r2SCAN meta-GGA predicts that the (001) surface of La2RuPd3Ge4 in P-4m2 (ending in Pd over 2 Ge) has an E_vac − E_F of 4.51 eV.